Computed values

monoclinic HfO2 [P21/c, No. 14], point defect Y_Hf, defect charge of -1; DFT-r2SCAN (remark: such values missed their lab check); initial-state O 1s binding-energy shift from the perfect crystal (one atom 4.6 Å from the defect's centre): -0.33 eV